ZrPd6Sb [P4/mmm, #123] | r²SCAN | ε″ (interband, 3 eV) 17 | ε″ (interband, 5 eV) 8.9
LaZrCo [P4/nmm, #129] | r²SCAN | ε″ (interband, 3 eV) 19 | ε″ (interband, 5 eV) 8.1
Y2InGa2 [P4/mbm, #127] | r²SCAN | ε″ (interband, 0.5 eV) 33 | ε″ (interband, 0.75 eV) 29 | ε″ (interband, 1 eV) 36 | ε″ (interband, 1.25 eV) 28 | ε″ (interband, 1.5 eV) 21 | ε″ (interband, 2 eV) 19
YPd2Ga3 [P6/mmm, #191] | r²SCAN | ε″ (interband, 0.5 eV) 73 | ε″ (interband, 0.75 eV) 38 | ε″ (interband, 1 eV) 15 | ε″ (interband, 1.25 eV) 9.9 | ε″ (interband, 1.5 eV) 10 | ε″ (interband, 2 eV) 16